crystal, symmetry, system, theory, result
SnGeSe4, P2/m, +1% uniaxial strain along [001], PBE+D3(BJ), strain energy 0.700 meV per atom; axial stress under uniaxial loading (tensile positive) 0.913 GPa
cristobalite-type BAsO4, -, ε_biax = +1% in the (110) plane, PBEsol, strain energy 0.618 meV per atom; average in-plane stress (σ_xx + σ_yy)/2 (tensile > 0) 1.201 GPa
tetragonal SnP, -, ε_biax = -2% in the (001) plane, PET-MAD-S 1.6 (machine-learned potential), strain energy 11.56 meV per atom; average in-plane stress (σ_xx + σ_yy)/2 (tensile > 0) -4.324 GPa
Ag3 Au3 Sn2, "Pmm2, No. 25", uniaxial strain ε = +1.6% along [010], PET-OMAD-S (machine-learned potential), strain energy 0.909 meV per atom; axial stress under uniaxial loading (tensile positive) 0.920 GPa
Mo1 Se8 W3, "P-6m2, No. 187", "uniaxially strained by +1.5% along [1-100], zero transverse strain", GFN1-xTB (tight binding), strain energy 2.149 meV per atom; axial stress under uniaxial loading (tensile positive) 2.364 GPa
SrTiO3, R3m, +1.5% biaxial strain in the (11-20) plane, PET-OMat-S+D3(BJ) (machine-learned potential), strain energy 4.627 meV per atom; average in-plane stress (σ_xx + σ_yy)/2 (tensile > 0) 4.010 GPa
CoSb3, Im-3, +1% uniaxial strain along [111], r2SCAN, strain energy 1.007 meV per atom; axial stress under uniaxial loading (tensile positive) 1.425 GPa
Mo1 S2 Se2 W1, "Cm, No. 8", "uniaxially strained by +1.6% along [010], zero transverse strain", PBE+D3(BJ), strain energy 2.925 meV per atom; axial stress under uniaxial loading (tensile positive) 3.253 GPa
stannite-type Cu2CdSnTe4, -, ε_biax = +2.4% in the (001) plane, r2SCAN, strain energy 5.463 meV per atom; average in-plane stress (σ_xx + σ_yy)/2 (tensile > 0) 1.270 GPa
Ta5Ge3, I4/mcm, +2.4% biaxial strain in the (001) plane, PET-MAD-S 1.6 (machine-learned potential), strain energy 20.70 meV per atom; average in-plane stress (σ_xx + σ_yy)/2 (tensile > 0) 8.368 GPa
Li1 Na1 O1, "P4/nmm, No. 129", ε_biax = -1.6% in the (001) plane, PBEsol, strain energy 2.362 meV per atom; average in-plane stress (σ_xx + σ_yy)/2 (tensile > 0) -2.011 GPa
InGaAl2N4, Cm, +4.5% uniaxial strain along [001], PET-MAD-S 1.6 (machine-learned potential), strain energy 20.09 meV per atom; axial stress under uniaxial loading (tensile positive) 12.09 GPa